Within DFT (PBEsol), Li3V3NbO8 (C2/m) is found to have a shortest distance from O to its first shell of neighbours of 2.012 Å and a longest distance from O to its first shell of neighbours of 2.131 Å.
monoclinic TaTiV$_2$O$_8$ (Cm, monoclinic) was studied in DFT (PBEsol), where its shortest distance from O to its first shell of neighbours equals 1.739 Å and its longest distance from O to its first shell of neighbours equals 2.165 Å.
Within DFT (r2SCAN), monoclinic silver orthovanadate (Ag$_3$VO$_4$) (C2/c, monoclinic) is found to have a shortest distance from O to its first shell of neighbours of 1.725 Å and a longest distance from O to its first shell of neighbours of 1.740 Å.
monoclinic Sc$_2$TiSiO$_7$ (Cm, monoclinic) was studied in DFT (PBE), where its shortest distance from O to its first shell of neighbours equals 1.636 Å and its longest distance from O to its first shell of neighbours equals 2.120 Å.
Within DFT (r2SCAN), Zr6TiGeO16 (C2) is found to have a shortest distance from O to its first shell of neighbours of 1.781 Å and a longest distance from O to its first shell of neighbours of 2.211 Å.
monoclinic zinc tin trioxide (ZnSnO$_3$) (C2/m, monoclinic) was studied in DFT (PBEsol), where its shortest distance from O to its first shell of neighbours equals 1.914 Å and its longest distance from O to its first shell of neighbours equals 2.198 Å.
InAlO3 (Cm) was studied in DFT (PBE), where its shortest distance from O to its first shell of neighbours equals 1.796 Å and its longest distance from O to its first shell of neighbours equals 2.151 Å.
Within DFT (PBEsol), VP2O7 (P21/c) is found to have a shortest distance from O to its first shell of neighbours of 1.511 Å and a longest distance from O to its first shell of neighbours of 1.604 Å.
orthorhombic BaSrZr$_2$O$_6$ (Pmm2, orthorhombic) (+1.5% (001) biaxial strain, out-of-plane dimension fixed) was studied in DFT (r2SCAN) (remark: doubtful), where its shortest distance from O to its first shell of neighbours equals 2.068 Å.
Within PBE+D3(BJ), monoclinic CdSn$_5$O$_6$ (Cm, monoclinic) is found to have a shortest distance from O to its first shell of neighbours of 2.152 Å and a longest distance from O to its first shell of neighbours of 2.336 Å.
Within DFT (PBE), monoclinic hexavanadium tridecaoxide (V$_6$O$_{13}$) (C2/m, monoclinic) is found to have a shortest distance from O to its first shell of neighbours of 1.644 Å and a longest distance from O to its first shell of neighbours of 2.093 Å.
Within DFT (PBEsol), MgZnO2 (Cm) is found to have a shortest distance from O to its first shell of neighbours of 1.963 Å and a longest distance from O to its first shell of neighbours of 1.995 Å.
Within DFT (PBEsol), monoclinic HfZr$_2$TiO$_8$ (P2, monoclinic) is found to have a shortest distance from O to its first shell of neighbours of 1.952 Å and a longest distance from O to its first shell of neighbours of 2.155 Å.
orthorhombic Ba$_2$ScNbO$_6$ (Pmm2, orthorhombic) ((010) plane strained biaxially by +2.4%) was studied in DFT (PBEsol) (remark: doubtful), where its shortest distance from O to its first shell of neighbours equals 1.856 Å.
MgCd4O5 (Cm) was studied in DFT (PBEsol), where its shortest distance from O to its first shell of neighbours equals 1.972 Å and its longest distance from O to its first shell of neighbours equals 2.194 Å.
Within DFT (PBEsol), monoclinic hafnium(IV) oxide (P2$_1$/c, monoclinic) is found to have a shortest distance from O to its first shell of neighbours of 2.041 Å and a longest distance from O to its first shell of neighbours of 2.229 Å.